Calculated properties

N3≡Ga• dangling bond near the SiO$_2$/Al$_{0.25}$Ga$_{0.75}$N polar-face interfaces, 0.6 Å into the Al0.25Ga0.75N from interface 1, the metal face, (0001), of Al0.25Ga0.75N against SiO2, total charge 0, reaction: among the atoms of Ga-H + H2O, a step that breaks Ga-H and O-H and forms Ga-O and H-H by r2SCAN+rVV10 (remark: one path at one site in one model; a more direct path may be much lower; not checked against measurements) -> energy of the transition state relative to the neutral passivated site alone and H2O in the gas -1.48 eV
Ge dangling bond with two Ge and one O back bonds near the Ge(001)/HfO$_2$ interface, 0.4 Å into the Ge from interface 2, the lower (001) face of Ge against HfO2, total charge 0, reaction: Ge-H + H2O → Ge-OH + H2 by r2SCAN+rVV10 (remark: one path at one site in one model; an end point may not be fully relaxed; may include a change elsewhere in the stack; more than one step, with one saddle converged; not checked against measurements) -> energy of the transition state relative to the neutral passivated site alone and H2O in the gas -0.12 eV
SiO$_2$ on fully strained Si$_{0.75}$Ge$_{0.25}$(001) (a$_∥$ = a_Si), Si dangling bond (backed by two Si and one Ge, a model of the Pb1 centre) near the interface, 1.0 Å into the Si0.75Ge0.25 from interface 1, total charge 0, reaction: Si-F + H2O → Si-OH + HF by RPBE (remark: one path at one site in one model; a higher saddle may be missing; not checked against measurements) -> energy of the transition state relative to the neutral passivated site alone and H2O in the gas 1.96 eV
an As dangling bond (backed by two Ga) near the interface of Al2O3 on As-terminated GaAs(001), 0.7 Å into the GaAs from interface 1, the upper As-terminated (001) face of GaAs against Al2O3, total charge 0, reaction: among the atoms of As-H + H2O, a step that breaks As-H and O-H and forms As-As, Al-O and H-H by HISS (remark: one path at one site in one model; a more direct path may be much lower; not checked against measurements) -> energy of the transition state relative to the neutral passivated site alone and H2O in the gas 0.14 eV